| crystal | system | functional | remark | ΔE_B(Ga 1s, initial state) with respect to the pristine-film Ga average [eV] | initial-state ΔBE(Ga 1s) vs. the same atom without the defect [eV] |
|---|---|---|---|---|---|
| a-InGaZnO₄ at a low density of 5.53 g/cm³ | Ga atom (neighbours O at 1.80, 1.81, 1.83 and 1.93 Å; nearest metal Ga at 2.85 Å; 1.8 Å from the defect) at an O vacancy (charge +2; the missing O was bonded to 2 Ga and 1 Zn; nearest metals Ga at 1.8 Å, Zn at 2.0 Å, Ga at 2.1 Å, Ga at 3.3 Å and Ga at 3.7 Å) | DFT-r2SCAN | not checked against measurements; a learned potential made the glass; without the cell's charged background, about 0.2 eV higher per unit of positive charge; with the core hole its sign may differ | 0.21 | 0.68 |